DFT results

Task: estimate the RPBE result for vanadium aluminum carbide in P63/mmc (MAX phase, uniaxial tension along [0001], all other stress components relaxed) (remark: not checked against measurements).
Answer: ε_eng at peak tensile stress 20 %

Q: What does RPBE give for aluminum nitride in F-43m ([100] tensile deformation with full transverse and shear relaxation) (remark: not checked against measurements; in r2SCAN an instability sets in before the peak)?
A: The ε_eng at peak tensile stress is 45 %.

Task: estimate the DFT-PBEsol result for cobalt in Fm-3m ([100] tensile deformation with full transverse and shear relaxation) (remark: not checked against measurements; in PBEsol an instability sets in before the peak).
Answer: ε_eng at peak tensile stress 37.5 %

Q: What does DFT-r2SCAN give for beryllium selenide in F-43m ([110] tensile deformation with full transverse and shear relaxation) (remark: not checked against measurements)?
A: The ε_eng at peak tensile stress is 25 %.

Task: estimate the DFT-r2SCAN result for Ni3Sn4 in C2/m (Ni3Sn4 structure type (b < c < a, β = 105°), uniaxial-stress tensile loading along [100]) (remark: not checked against measurements).
Answer: ε_eng at peak tensile stress 13.1 %

Task: estimate the DFT-r2SCAN result for zirconia in Pca21 (polar orthorhombic, axes b < c < a, uniaxial tension along [001], other stresses relaxed) (remark: not checked against measurements; the functionals may not fail in the same way).
Answer: ε_eng at peak tensile stress 7.9 %

Q: What does RPBE give for silicon carbide in F-43m ([210] tensile deformation with full transverse and shear relaxation) (remark: not checked against measurements)?
A: The ε_eng at peak tensile stress is 27.5 %.

Task: estimate the RPBE result for TiAl in P4/mmm (L10 structure, in tension along [100], other stresses relaxed) (remark: not checked against measurements; in r2SCAN an instability sets in before the peak).
Answer: ε_eng at peak tensile stress 17.5 %

Q: What does DFT-PBEsol give for TiSi2 in Cmcm (C49 structure, axes a < c < b, in tension along [001], other stresses relaxed) (remark: not checked against measurements; in r2SCAN an instability sets in before the peak)?
A: The ε_eng at peak tensile stress is 17.5 %.